First-principles data

DFT-HSE06 run on 1T-titanium disulfide, S 2p3/2 level finished: core-level-to-VBM binding energy difference = 160.45 eV
DFT-HSE06 run on zirconium titanate (No. 13), Ti 2p3/2 level finished: core-level-to-VBM binding energy difference = 454.97 eV